Within r2SCAN+rVV10, a free-standing (0001) film of 6 cation layers cut from wurtzite (P63mc) ZnO (2×2 cell, with 2 × (F⁻ added on the positive face and H⁺ added on the negative face) per 36 Å² cell) (remark: not checked against measurements; sensitive to the arrangement of H; the k-mesh can miss a band edge) is found to have a bulk-based EA of the positively polarized surface of 5.74 eV and a bulk-based EA of the negatively polarized surface of 3.65 eV. Within HSE06, a Si dangling bond (backed by three Si, a centre of the Pb family) near the interface of SiO2 on (110)-oriented Si (0.7 Å into the Si from interface 2, total charge 0, reaction: Si• + HF → Si-F + H) (remark: one path at one site in one model; the released atom ends up bonded, not free; an end point may not be fully relaxed; more than one step, with one saddle converged; not checked against measurements) is found to have an ETS − E(DB⁰) − E(HF, gas) of 1.23 eV. Within RPBE on rescaled r2SCAN geometries, a free-standing [110] nanowire (d = 0.63 nm) of cubic columbium (#229) (8 atoms in one repeat length) (remark: not checked against measurements) is found to have an excess energy with respect to bulk at 0 K of 1.605 eV atom⁻¹ and an energy relative to bulk, normalised to the nominal surface area (T = 0 K) of 2.19 J/m^2. Mg4Rh7P6 (Im-3m) (r2SCAN structure) was studied in PBEsol + Boltzmann transport with a constant relaxation time (remark: the same calculation in r2SCAN missed its lab check on Hall coefficients for a constant mean free path), where its low-field Hall coefficient R0 at T = 295 K equals 10.9 ×10⁻¹⁰ m³/C.